Relaxed structures from a DFT study of the reaction Si3H8* → SiH3SiH2* + SiH3* on Ni/Si-terminated NiSi(111) precovered with 8.6 CO per nm²

They can include metastable forms and reference structures, such as a clean host or a free molecule. Learned potentials proposed many of the starting structures, and made any amorphous part.

A slab (C10Ni42O10Si48), relaxed in rev-vdW-DF2 with the first 51 atoms held:
110
Lattice="12.2077 0 0 -3.6401 9.4845 0 0 0 30" pbc="T T F"
Si 10.925 0.632 6
Si 5.643 3.794 6
Si 0.36 6.955 6
Ni 10.224 2.833 6.214
Ni 4.942 5.995 6.214
Ni -0.341 9.156 6.214
Si 5.426 0.475 6.349
Si 0.144 3.637 6.349
Si 7.069 6.798 6.349
Si 1.746 1.488 6.425
Si 8.671 4.65 6.425
Si 3.389 7.811 6.425
Ni 3.874 2.291 6.56
Ni -1.409 5.453 6.56
Ni 5.516 8.614 6.56
Si 8.455 1.331 6.774
Si 3.172 4.492 6.774
Si -2.11 7.654 6.774
Ni 6.365 2.25 7.511
Ni 1.083 5.412 7.511
Ni 8.008 8.573 7.511
Ni -0.119 1.743 7.78
Ni 6.806 4.905 7.78
Ni 1.523 8.066 7.78
Si 9.998 2.662 8.517
Si 4.716 5.824 8.517
Si -0.567 8.985 8.517
Ni 2.372 1.702 8.731
Ni 9.297 4.863 8.731
Ni 4.015 8.025 8.731
Si 6.102 0.357 8.942
Si 4.499 2.505 8.866
Si 0.82 3.518 8.942
Si -0.783 5.667 8.866
Si 7.745 6.68 8.942
Si 6.142 8.828 8.866
Ni 8.229 1.16 9.077
Ni 2.947 4.321 9.077
Ni -2.336 7.483 9.077
Si 0.603 0.2 9.291
Si 7.528 3.361 9.291
Si 2.246 6.522 9.291
Ni 10.721 1.119 10.028
Ni 5.438 4.28 10.028
Ni 0.156 7.441 10.028
Ni 4.236 0.612 10.296
Ni -1.046 3.773 10.296
Ni 5.879 6.934 10.296
Si 2.147 1.531 11.033
Si 9.072 4.692 11.033
Si 3.789 7.854 11.033
Ni 6.74 0.542 11.208
Ni 1.403 3.748 11.305
Ni 8.303 6.915 11.325
Si 8.883 1.385 11.423
Si 5.234 2.379 11.42
Si 3.571 4.546 11.362
Si -0.069 5.582 11.443
Si -1.713 7.712 11.387
Si 6.784 8.735 11.391
Ni 0.371 0.002 11.521
Ni 7.331 3.138 11.618
Ni 2.052 6.363 11.628
Si -0.348 2.194 11.874
Si 6.626 5.378 11.859
Si 1.263 8.573 11.869
Ni 3.354 2.589 12.633
Ni 9.802 3.182 12.562
Ni -1.967 5.804 12.65
Ni 4.517 6.274 12.607
Ni -0.873 9.457 12.705
Ni 4.914 8.966 12.795
Si 6.554 0.306 13.52
Si 1.199 3.447 13.628
Ni 7.402 8.8 13.574
Si 0.808 0.319 13.791
Si 7.925 3.604 13.83
Ni 0.704 5.737 13.81
Si 8.157 6.667 13.794
Ni 5.831 2.514 13.863
Si 4.26 4.31 13.888
Si 2.745 7.038 13.87
Si -1.006 7.469 13.962
Si -1.303 4.358 14.228
Si 9.48 0.966 14.313
Si 3.81 1.235 14.323
Ni -0.608 2.112 14.273
Ni 6.352 5.233 14.263
Ni 1.003 8.569 14.307
Si 5.608 7.498 14.377
C 2.802 3.276 14.556
C -2.405 6.388 14.629
C 8.606 2.502 15.319
O 3.034 2.228 15.489
O 10.137 5.282 15.459
C 1.038 5.533 15.548
C 3.957 7.263 15.535
C 5.819 2.258 15.631
C 5.885 9.352 15.941
C -0.364 2.121 16.051
C 6.434 5.261 16.063
C 0.966 8.616 16.1
O 8.677 2.71 16.494
O 1.169 5.355 16.678
O 3.716 7.196 16.694
O 5.861 2.081 16.769
O 6.006 9.229 17.088
O -0.141 2.118 17.175
O 6.543 5.303 17.202
O 0.904 8.652 17.244
